First-principles data

Calculations on trigonal Na2GdF6 [P321, trigonal] with r2SCAN yield a Gd 5d PDOS per atom integrated over occupied states of 0.9, a barycentre of the filled part of the Gd 5d band referenced to the valence band edge Ev of -2.30 eV, a Gd 4f PDOS per atom integrated over occupied states of 7.0, a barycentre of the filled part of the Gd 4f band referenced to the valence band edge Ev of -0.60 eV, a F 2p PDOS per atom integrated over occupied states of 5.5 and a barycentre of the filled part of the F 2p band referenced to the valence band edge Ev of -1.42 eV.
With r2SCAN+rVV10, we obtain for tetragonal AgCuZnSiTe4 [I-4, tetragonal] a Si 3p PDOS per atom integrated over occupied states of 2.5, a Te 5s PDOS per atom integrated over occupied states of 1.8, a barycentre of the filled part of the Te 5s band referenced to the valence band edge Ev of -11.81 eV, a Te 5p PDOS per atom integrated over occupied states of 4.6 and a barycentre of the filled part of the Te 5p band referenced to the valence band edge Ev of -3.29 eV.